Within DFT-r2SCAN, Pd5Se8 (F-43m) is found to have an absorptive part of the interband relative permittivity at 3 eV of 13 and an absorptive part of the interband relative permittivity at 5 eV of 3.7.

Within r2SCAN+rVV10, BaAg2GeSe2S2 (C2) is found to have a distance to the convex hull of 4 meV per atom, an atomization energy per atom of 3.91 eV atom⁻¹ and a mass density of 5.41 g/cm^3.